| Formula | Symmetry | Theory | Result |
|---|---|---|---|
| trigonal Sr3Mn2TaO9 | #164 | hybrid DFT (HSE06) | highest Mn on-site moment magnitude within atom-centered spheres 3.01 μ_B; highest O on-site moment magnitude within atom-centered spheres 0.13 μ_B |
| monoclinic SrF3 | #11 | hybrid DFT (HSE06) | highest F on-site moment magnitude within atom-centered spheres 0.49 μ_B |
| BaPa(PO4)2 | C2/c | hybrid DFT (HSE06) | highest Pa on-site moment magnitude within atom-centered spheres 0.83 μ_B |
| monoclinic Ag2Pt3O8 | #12 | hybrid DFT (HSE06) | highest Ag on-site moment magnitude within atom-centered spheres 0.25 μ_B; highest O on-site moment magnitude within atom-centered spheres 0.20 μ_B; highest Pt on-site moment magnitude within atom-centered spheres 0.13 μ_B |